First-principles data

We ran r2SCAN molecular dynamics on the recoil ejection of SiF3 from the surface of a-SiO<sub>2</sub> with OH (reconstructed) + 5.5 HF nm⁻² (SiF<sub>3</sub> with 2 Si-O bonds to the surface given 23.74 eV of translational energy straight out along the normal, its Si starting 1.77 Å under the highest atom, single run in a 1.45 nm² cell at 0 K) (remark: a learned potential made the glass) and found that its magnetic moment within the SiF3's atomic spheres (at 7.34 fs) is 0.00 μB, its magnetic moment within the SiF3's atomic spheres (at 14.55 fs) is 0.00 μB, its magnetic moment within the SiF3's atomic spheres (at 22.77 fs) is 0.00 μB, its magnetic moment within the SiF3's atomic spheres (at 32.82 fs) is 0.00 μB, its magnetic moment within the SiF3's atomic spheres (at 42.44 fs) is 0.00 μB and its magnetic moment within the SiF3's atomic spheres (at 55.77 fs) is 0.00 μB.